rev-vdW-DF2 predicts that atomic P on the stepped Ir(211) surface (1.4 P atoms/nm², most stable site) has a maximal displacement magnitude among host atoms of 0.06 Å and an elastic energy of the host crystal of 0.06 eV.